Calculated properties

Q: What does PBE give for a (11$\bar{2}$0) slab of Cu$_{2}$InScO$_{4}$ (space group P$\bar{3}$m1) (film thickness 5.0 Å)?
A: The average nearest-neighbor distance is 1.897 Å, the geometric slab thickness excluding atomic radii is 3.351 Å and the min. internuclear distance is 1.827 Å.

Task: estimate the r2SCAN result for a (11$\bar{2}$0) slab of LiNbO3-type LiTaO$_{3}$ (film thickness 5.2 Å).
Answer: average nearest-neighbor distance 1.860 Å, geometric slab thickness excluding atomic radii 4.809 Å and min. internuclear distance 1.799 Å

Task: estimate the PBE result for the (001) surface of Cu2Sb (space group P4/nmm) (18.5 Å film).
Answer: average nearest-neighbor distance 2.614 Å, geometric slab thickness excluding atomic radii 16.25 Å and min. internuclear distance 2.532 Å

Q: What does PBEsol give for the (110) surface of stishovite (SiO2) (space group P42/mnm) (11.9 Å film)?
A: The average nearest-neighbor distance is 1.731 Å, the geometric slab thickness excluding atomic radii is 11.34 Å and the min. internuclear distance is 1.672 Å.

Q: What does PBE give for the (001) surface of NaIn (space group Fd-3m) (7.4 Å film)?
A: The average nearest-neighbor distance is 3.225 Å, the geometric slab thickness excluding atomic radii is 6.629 Å and the min. internuclear distance is 3.122 Å.

Task: estimate the PBEsol result for a (010) slab of La$_{2}$PtAuAl$_{6}$ (space group Cm) (film thickness 8.7 Å).
Answer: average nearest-neighbor distance 2.636 Å, geometric slab thickness excluding atomic radii 6.803 Å and min. internuclear distance 2.439 Å

Task: estimate the PBE result for a (11$\bar{2}$0) slab of La$_{2}$FeAlO$_{6}$ (space group R$\bar{3}$) (film thickness 11.1 Å) (remark: not the ground state).
Answer: average nearest-neighbor distance 2.002 Å, geometric slab thickness excluding atomic radii 10.27 Å and min. internuclear distance 1.828 Å

Q: What does LDA give for a (100) slab of LaLuO$_{3}$ (space group Pnma) (film thickness 5.9 Å)?
A: The average nearest-neighbor distance is 2.124 Å, the geometric slab thickness excluding atomic radii is 4.668 Å and the min. internuclear distance is 2.042 Å.